[r²SCAN] CsZnBP2O8 [P-1]: unsigned quadrupole coupling constant (QCC) of Zn = 5.19 MHz, Zn NQR frequency ν_NQR (highest line) = 1.54 MHz, Vzz(B) = 0.135 ×10²¹ V/m², B quadrupolar asymmetry parameter ηQ = 0.55, unsigned quadrupole coupling constant (QCC) of B = 0.133 MHz, B NQR frequency ν_NQR (highest line) = 0.070 MHz
[r²SCAN] TiRuIr6 [P4/mmm, #123]: unsigned quadrupole coupling constant (QCC) of Ru = 34.0 MHz, Ru NQR frequency ν_NQR (highest line) = 10.2 MHz
[r²SCAN] Fe(N2H4)(PO4) [Pccn, #56]: unsigned quadrupole coupling constant (QCC) of N = 4.40 MHz, N NQR frequency ν_NQR (highest line) = 4.25 MHz
[r²SCAN] Cs2AuBrF8 [Immm]: unsigned quadrupole coupling constant (QCC) of Br = 1182 MHz, Br NQR frequency ν_NQR (highest line) = 591 MHz
[r²SCAN] Gd2NF3 [Ibam, #72]: unsigned quadrupole coupling constant (QCC) of N = 0.777 MHz, N NQR frequency ν_NQR (highest line) = 0.735 MHz
[r²SCAN] Rb2(HF)(BF4)F [Cm]: unsigned quadrupole coupling constant (QCC) of B = 0.217 MHz, B NQR frequency ν_NQR (highest line) = 0.113 MHz, Vzz(H) = 1.07 ×10²¹ V/m², H quadrupolar asymmetry parameter ηQ = 0.01, unsigned quadrupole coupling constant (QCC) of H = 0.074 MHz, H NQR frequency ν_NQR (highest line) = 0.056 MHz
[r²SCAN] CaZn10Ga2 [Fmmm, #69]: unsigned quadrupole coupling constant (QCC) of Ga = 10.8 MHz, Ga NQR frequency ν_NQR (highest line) = 5.68 MHz
[r²SCAN+rVV10] BaZrSb2 [R-3m]: unsigned quadrupole coupling constant (QCC) of Zr = 10.0 MHz, Zr NQR frequency ν_NQR (highest line) = 3.00 MHz, Vzz(Sb) = -2.73 ×10²¹ V/m², Sb quadrupolar asymmetry parameter ηQ = 0.00, unsigned quadrupole coupling constant (QCC) of Sb = 35.8 MHz, Sb NQR frequency ν_NQR (highest line) = 10.7 MHz
[r²SCAN] NiHf2N2 [I4/mmm]: unsigned quadrupole coupling constant (QCC) of Hf = 707 MHz, Hf NQR frequency ν_NQR (highest line) = 151 MHz, Vzz(N) = 2.52 ×10²¹ V/m², N quadrupolar asymmetry parameter ηQ = 0.00, unsigned quadrupole coupling constant (QCC) of N = 1.25 MHz, N NQR frequency ν_NQR (highest line) = 0.934 MHz
[r²SCAN] Na2Cr2USe6 [C2/m, #12]: unsigned quadrupole coupling constant (QCC) of Cr = 2.38 MHz, Cr NQR frequency ν_NQR (highest line) = 1.19 MHz
[r²SCAN] BaCaCu2As2 [P-3m1]: unsigned quadrupole coupling constant (QCC) of Ca = 0.195 MHz, Ca NQR frequency ν_NQR (highest line) = 0.042 MHz, Vzz(Cu) = 10.1 ×10²¹ V/m², Cu quadrupolar asymmetry parameter ηQ = 0.00, unsigned quadrupole coupling constant (QCC) of Cu = 53.5 MHz, Cu NQR frequency ν_NQR (highest line) = 26.7 MHz
[r²SCAN+U] Tl2NiHfO6 [R3]: unsigned quadrupole coupling constant (QCC) of Hf = 301 MHz, Hf NQR frequency ν_NQR (highest line) = 64.6 MHz